We ran DFT (LDA) on InRhLi<sub>2</sub> (space group F-43m, #216) and found that its volume per atom is 14.6 Å^3/atom.